Simulation summary

Compound	Symmetry	System	Theory	Computed energy band gap [eV]
tetragonal Ca₃BeN₂O	P4/mmm	-	HSE	2.26
monoclinic Cu₂ZnSiS₂Te₂	C2	+1.5% biaxial strain in the (001) plane	GGA-PBEsol	0.65